Simulation summary

We ran SCAN on ZrIn2Ga [I4/mmm] and found that its theoretical VBM–CBM gap is 0.0 eV. When SrCaSnPbTe$_4$ [P2/m, no. 10] is calculated with r2SCAN, the E$_{form}$ is -1.1 eV per atom.